LAK on r2SCAN geometries predicts that a Ga atom (bonded to 4 O; 3.63 Å from the defect) at an O vacancy holding one H (charge +1; as H on metal; the missing O was bonded to 2 In, 1 Ga and 1 Zn; nearest metals Ga at 1.8 Å, Zn at 2.0 Å, In at 2.5 Å, In at 3.1 Å and In at 3.7 Å) in amorphous InGaZnO4 of low density (5.24 g/cm³) (remark: such values missed their lab check; a learned potential made the glass; the sign means little, as η is near 1) has a quadrupole coupling C_Q of ⁷¹Ga of -14.0 MHz.